First-principles data

Formula & Space group & Case & Method & Result \\
\hline
GaAlBAs₃ & Imm2 & - & PBEsol & aggregate compressional wave velocity V_P 5.738 km/s; S-wave velocity of the polycrystalline material 3.326 km/s; Debye temperature from elastic wave velocities 408.6 K \\
Cu₂CdSnSeTe₃ & Cm & +1.5% uniaxial strain parallel to [010] & r2SCAN & energy relative to the unstrained structure 1.168 meV per atom; uniaxial stress (tension positive) 0.861 GPa \\
KRbNaBiF6 & F-43m & - & TM & enthalpy of formation -2.71 eV/atom \\
ordered SrMg₀.₅Zn₀.₅ & P4/mmm & +3.38% [100]/[001] shear strain & MN15-L & density of states within about 0.2 eV of the Fermi energy 0.859 states/eV per atom; avg. Fermi velocity v_F 3.901 10⁵ m/s \\
MoSiGe & P3₂12 & - & PET-OMat-S (machine-learned potential) & elastic constant C44 114.1 GPa; Poisson's ratio (Hill) 0.240; aggregate compressional wave velocity V_P 6.539 km/s; S-wave velocity of the polycrystalline material 3.826 km/s; Debye temperature from elastic wave velocities 518.4 K \\
TiPt₆Pd & P4/mmm & external pressure of 10 GPa & EAM (force field) & average volume per atom 14.7 Å3/atom \\
Co4P4SeS3 & R3 & - & evGW0@r²SCAN & calculated direct band gap 1.775 eV \\
Sc₃HfTa₂P₆ & C2/m & in the Sc₃HfZr₂P₆ lattice & PBEsol & density of states within about 0.4 eV of the Fermi energy 0.399 states/eV per atom \\
Nb₂VAl₃ & C2/m & - & PET-OMat-S (machine-learned potential) & Hill-averaged shear modulus G_H 46.77 GPa; VRH Young's modulus 126.7 GPa; maximum zone-centre phonon frequency ω_max of the modelled cell 324.8 1/cm; Poisson's ratio (Hill) 0.355; aggregate compressional wave velocity V_P 6.162 km/s; S-wave velocity of the polycrystalline material 2.925 km/s \\
Pd2PtSn & P4/mmm & -4.5% biaxial strain in the (001) plane & LAK & density of states within about 0.2 eV of the Fermi energy 0.187 states/eV per atom; avg. Fermi velocity v_F 3.573 10⁵ m/s; energy relative to the unstrained structure 56.76 meV per atom; mean in-plane stress σ_∥ (positive = tensile) -13.22 GPa \\
VTi2W3 & P4/mmm & - & PBEsol & elastic constant C33 289.6 GPa; elastic constant C44 47.36 GPa; Poisson's ratio (Hill) 0.396; aggregate compressional wave velocity V_P 4.709 km/s; S-wave velocity of the polycrystalline material 1.953 km/s; Debye temperature from elastic wave velocities 266.4 K \\
InGa3P2Sb2 & C2 & - & LDA & average volume per atom 24.7 Å3/atom \\
Ba₂Te₂SeS & P1 & - & r2SCAN & average volume per atom 36.8 Å3/atom \\
PdAuAgSn₂ & P3m1 & - & HSE06 & density of states within about 0.2 eV of the Fermi energy 0.265 states/eV per atom \\
Cd₂SnS₂Se & P3m1 & - & PET-OMat-S (machine-learned potential) & K_0 58 GPa \\
Zr₂Ir₃Cd₂ & R3̄m & -2.4% uniaxial strain parallel to [11̄00] & PET-OMat-S (machine-learned potential) & lowest Γ-point phonon frequency excluding acoustic modes (imaginary reported as negative) 65.29 1/cm \\